DFT results

Crystal & Symmetry & System & Method & Remark & Result \\
\hline
(001) monoclinic AgBS₂ surface & C2/c & 11.6 Å film & DFT-LDA & - & valence band maximum below the vacuum level 6.02 eV \\
Cs2CaCl4 & I4/mmm & - & GGA-PBEsol & - & atomic volume 34.4 Å3/atom \\
orthorhombic MoS₈Ti₂W & Pmm2 & - & HSEsol & - & density of states N(E) averaged over approximately E_F ± 0.4 eV 0.328 states/eV per atom \\
wolframite-type O₄ScTa & - & nickel atom occupying a scandium lattice site, 1 in 8 & r2SCAN+rVV10 & - & net magnetic moment of the simulation cell (spin only) 3 Bohr magnetons; maximum atom-resolved spin moment 2.035 Bohr magnetons \\
tetragonal La₄NiPd & P4/mcc & - & HSE & doubtful: it includes the strain energy of another functional's geometry & formation energy from the elements -0.34 eV per atom \\
LiVN2 & I-42d & neutral Li vacancy, 40-atom cell, from the pure elements & r²SCAN & - & E_form 4.41 eV \\
tetragonal Hf₂MoPt & P4/mmm & neutral antisite platinum on the hafnium sublattice, 32-atom cell, from the pure elements & vdW-DF2 & doubtful: it includes the strain energy of another functional's geometry & E_form 0.40 eV \\
orthorhombic BrCoFeP & Pmm2 & - & PET-OMat-S (machine-learned potential) & doubtful: it includes the strain energy of another functional's geometry & formation energy from the elements -0.08 eV per atom \\
(112̄0) trigonal CGeNbZr surface & P3̄m1 & 8.1 Å film & rev-vdW-DF2 & doubtful: it includes the strain energy of another functional's geometry & surface energy per unit area 2.40 J/m2 \\
rhombohedral In₄MgMnS₈ & R3m & gallium atom occupying an indium lattice site (4-fold site), 1 in 8 & HSE & not the ground state & density of states N(E) averaged over approximately E_F ± 0.4 eV 0.007 states/eV per atom; net magnetic moment of the simulation cell (spin only) 10 Bohr magnetons; maximum atom-resolved spin moment 4.556 Bohr magnetons \\
(100) monoclinic Br₄CaRb₂ surface & C2/m & 12.2 Å film & GGA-PBEsol & - & valence band maximum below the vacuum level 5.85 eV \\
(010) orthorhombic NaO surface & Immm & 4.8 Å film & TASK & - & valence band maximum below the vacuum level 3.27 eV \\